formula & space group & system & functional & remark & result & expt. \\
\hline
intermetallic Ni3Au2Zn3 & P-4m2, tetragonal & ε = +1.5% along [001], all other strain components zero & r2SCAN & - & density of states within about 0.2 eV of the Fermi level 0.394 states/eV per atom; energy relative to the unstrained cell 1.790 meV/atom; uniaxial stress, positive in tension 2.975 GPa & - \\
NbV5C3 (niobium vanadium carbide) & P31m, trigonal & - & SCAN+rVV10 & - & volume 11.2 Å³/atom & - \\
Si5GeN8 & Cc & - & PBEsol & - & lattice constant a 7.823 Å; lattice constant b 13.60 Å; lattice constant c 5.689 Å; density 3.567 g/cm³; mean distance to the nearest neighbour 1.739 Å; β of the conventional cell 90.61 ° & - \\
MnHg3Se4 & P-43m & -0.5% biaxial strain in the (111) plane & PBEsol & - & mean in-plane stress, positive in tension -0.399 GPa & - \\
bismuth(III) fluoride & Cmcm, orthorhombic & - & HSE06+D3 & - & onset of strong absorption (10 per μm) 6.870 eV; reflectance at 589 nm 7.487 %; refractive index at 589 nm 1.753; extinction coefficient at 589 nm 0.000; refractive index at 193 nm 2.266; extinction coefficient at 193 nm 0.007 & BiF3 (cubic, Fm-3m): refractive index = 1.74 (at 589 nm) \\
NbMo2Ge2Si4 & Fmm2, orthorhombic & - & PBEsol & - & elastic Debye temperature 626.6 K & - \\
cubic BaTiO3 & Pm-3m & - & r2SCAN+D3(BJ)-ATM & - & formation energy -3.45 eV/atom & BaTiO3 (P4mm): formation enthalpy = -1659.8 kJ/mol (298 K) \\
CoPtIr2Si4 (cobalt platinum iridium silicide) & Pm, monoclinic & - & PBEsol & - & formation energy -0.73 eV/atom & - \\
intermetallic Fe2Mn & Cmcm, orthorhombic & - & PET-OMat-S (machine-learned potential) & - & volume 11.2 Å³/atom & - \\
Ti2Si5C7 & R3m, rhombohedral & (0001) plane strained biaxially by -2.25% & r2SCAN & - & computed smallest direct gap 1.266 eV & - \\
CdSnSTe & I-4m2 & - & HSE03 & - & computed band gap 0.00 eV & - \\
Nb2TiTaC4 (niobium titanium tantalum carbide) & P3m1, trigonal & - & HSE06 & doubtful & density of states within about 0.2 eV of the Fermi level 0.348 states/eV per atom & - \\
intermetallic Ta3Co5 & Cmmm, orthorhombic & external pressure of 16 GPa & rSCAN & - & density of states within about 0.2 eV of the Fermi level 0.805 states/eV per atom & - \\
ordered HgSn0.5Si0.5As2 & Aem2, orthorhombic & - & PET-OMAD-S (machine-learned potential) & - & formation energy 0.04 eV/atom & - \\
MgCd2Zn4Te7 (magnesium cadmium zinc telluride) & R3m, rhombohedral & (0001) plane strained biaxially by -0.75% & r2SCAN & - & volume 30.8 Å³/atom & - \\
HgMnSeTe & P3m1, trigonal & - & SevenNet-0 (machine-learned potential) & without LO-TO splitting & highest zone-center phonon frequency 185 cm-1 & - \\